Computed values

- cementite-type Cr<sub>3</sub>C: DFT (r2SCAN) volume 9.7 Å^3/atom
- Ag1 F6 Hg2 Sb1 in P-31m: r²SCAN+rVV10 volume 15.6 Å^3/atom
- stibnite (Sb2S3) in Pnma: r²SCAN+rVV10 E<sub>form</sub> -0.29 eV per atom; vs experiment: formation enthalpy = -36 kcal/mol, or -0.312 eV/atom (298 K)
- C54 TiSi2 in Fddd: rev-vdW-DF2 D<sub>calc</sub> 4.08 g/cm³, decomposition energy (negative if stable) 13 meV atom⁻¹, electronic DOS g(E<sub>F</sub>) 0.39 per eV per atom; vs experiment: density = 4.043 g/cm³
- molybdenum disulfide (MoS<sub>2</sub>) in C2/m: r²SCAN+rVV10 E<sub>form</sub> -0.81 eV per atom; vs experiment: MoS2 (P63/mmc): formation enthalpy = -275 kJ/mol, or -0.95 eV/atom (298 K)
- Cu1 I6 Li1 Te1 in R3: r²SCAN+rVV10, averaged at 300 K ⟨m<sub>h</sub>*⟩ 2.03 m₀
- LiRuCuSi in P42/mmc: DFT (r2SCAN) highest Γ-point phonon frequency without LO–TO splitting 553 1/cm, frequency of the lowest-lying optical mode 148 1/cm, root-mean-square vibrational frequency 316 1/cm
- Cu6Hg3Sb4S12 in R3: hybrid DFT (HSE06) theoretical energy gap 1.11 eV
- K2 Ni3 S4 in Fddd: DFT (r2SCAN) direction-averaged phonon thermal conductivity of the isotopically pure crystal at 300 K from the Boltzmann transport equation with r2SCAN 2.24 W/(m·K), relative weight of four-phonon processes in the scattering of heat-conducting phonons at 300 K (r2SCAN Boltzmann transport) 18 %
- As1 Cs1 Mo1 O6 in Fddd: DD-r²SCANH with spin-orbit coupling E<sub>g</sub>^dir − E<sub>g</sub> (DD-r2SCANH) 0.00 eV
- Br9 O1 P1 in P2<sub>1</sub>/m: r²SCAN+D4 net magnetic moment μ 0.00 Bohr magnetons per atom
- aluminum vanadate (AlVO<sub>4</sub>) in Fd-3m: DFT (r2SCAN) clamped-ion dielectric permittivity ε(∞) 4.02, frequency of the lowest-lying optical mode 153 1/cm, ω<sub>max</sub>(Γ) with LO–TO splitting 1049 1/cm, width of the negative-permittivity region between 770 and 1250 cm⁻¹ 205 1/cm
- H5 Li3 Pd2 in Immm: isotropic Eliashberg theory in r²SCAN r2SCAN-based critical temperature within the isotropic Migdal–Eliashberg formalism 10.4 K
- Na1 S2 Sn1 in R-3m: DFT (r2SCAN) volume 22.1 Å^3/atom
- Tl4CaF6 in R-3c: hybrid DFT (HSE06) theoretical E<sub>g</sub>^dir 4.34 eV, theoretical fundamental gap including spin–orbit effects 4.11 eV
- Cs3LiAg2Te3 in Pmmn: r²SCAN+rVV10 volume 34.6 Å^3/atom